Computed values

W4S7Se [Cm] was studied in rev-vdW-DF2 (remark: doubtful: it includes the strain energy of another functional's geometry), where its formation energy equals -0.95 eV per atom. Within MACE-MPA-0 (machine-learned potential), AlB2Ga2P5 [#8] is found to have a formation energy of -0.24 eV per atom.